Simulation summary

CuNi2S5Te (space group Cm) | r2SCAN+rVV10 (remark: doubtful: it includes the strain energy of another functional's geometry) | ΔE_mix vs. C2/m Ni2CuTe6 and C2/m Ni2CuS6 45.12 meV per atom